Calculated properties

Formula, Space group, Case, Method, Remark, Isotropic ⁸⁹Y hyperfine coupling a [MHz], Axial ⁸⁹Y hyperfine coupling b (A∥ = a + 2b) [MHz]
cubic Y2O3, Ia-3, "Ca on Y's site next to Ge on Y's site, charge +1, spin 1/2, on the Y site with 6 O at a mean 2.28 Å and the Y site with 6 O at a mean 2.28 Å, about C1 symmetry, nucleus: Y with 6 O at 2.19 to 2.43 Å, 2.29 Å from the atom with the most spin", r2SCAN on HSE06 geometries, the isotropic part lacks core polarization, 6.72, 0.17